{"compound": "CaCuNiP2", "space_group": "I-4m2", "method": "PET-OMat-S (machine-learned potential)", "lowest optical phonon frequency at Γ (imaginary shown as negative) [cm⁻¹]": 107.5}